DFT results

r2SCAN meta-GGA run on Pd2Cr2C (#166) finished: net magnetic moment μ = 0.00 μ_B/atom
r2SCAN meta-GGA run on Ni5GeB (#123) finished: net magnetic moment μ = 0.07 μ_B/atom
r²SCAN+U run on KPuO11N3 (#15) finished: net magnetic moment μ = 0.12 μ_B/atom
r²SCAN+rVV10 run on Pu3CeRb4S8 (#166) finished: net magnetic moment μ = 1.00 μ_B/atom
r2SCAN meta-GGA run on Zn2Ir4Sr3 (#12) finished: net magnetic moment μ = 0.12 μ_B/atom
r²SCAN+U run on NpNaCl5 (#15) finished: net magnetic moment μ = 0.43 μ_B/atom
r2SCAN meta-GGA run on Ir2FeSr2 (#71) finished: net magnetic moment μ = 0.07 μ_B/atom
r²SCAN+U run on A-site-ordered perovskite Mn4Cu3GdO12 finished: net magnetic moment μ = 0.15 μ_B/atom
r²SCAN+U run on MnLi3Na3Cl8 (#166) finished: net magnetic moment μ = 0.00 μ_B/atom
r2SCAN meta-GGA run on AgCa2O3 (#12) finished: net magnetic moment μ = 0.00 μ_B/atom
r2SCAN meta-GGA run on Bi2InTi5 (#140) finished: net magnetic moment μ = 0.00 μ_B/atom
r2SCAN meta-GGA run on FeMoVNb (#216) finished: net magnetic moment μ = 0.19 μ_B/atom
r2SCAN meta-GGA run on AgCaF5 (#14) finished: net magnetic moment μ = 0.00 μ_B/atom
r2SCAN meta-GGA run on CoZrBN (#129) finished: net magnetic moment μ = 0.00 μ_B/atom
r2SCAN meta-GGA run on Pd6PtZn2 (P42/mnm) finished: net magnetic moment μ = 0.07 μ_B/atom
r²SCAN+U run on Np2FrF8 (#12) finished: net magnetic moment μ = 0.64 μ_B/atom
r²SCAN+rVV10 run on Rb3Y2CrSe6 (C2/m) finished: net magnetic moment μ = 0.25 μ_B/atom
r2SCAN meta-GGA run on IrSnLi4O6 (#5) finished: net magnetic moment μ = 0.00 μ_B/atom
r2SCAN meta-GGA run on Pt9VSc2 (#123) finished: net magnetic moment μ = 0.08 μ_B/atom
r2SCAN meta-GGA run on Bi2PtFeZr2 (#122) finished: net magnetic moment μ = 0.00 μ_B/atom
r2SCAN meta-GGA run on InRhPt2 (#139) finished: net magnetic moment μ = 0.34 μ_B/atom
r²SCAN+rVV10 run on AuCuRbBr6 (#1) finished: net magnetic moment μ = 0.11 μ_B/atom
r2SCAN meta-GGA run on BiTi3 (#223) finished: net magnetic moment μ = 0.66 μ_B/atom
r2SCAN meta-GGA run on CoCsIO6 (#149) finished: net magnetic moment μ = 0.00 μ_B/atom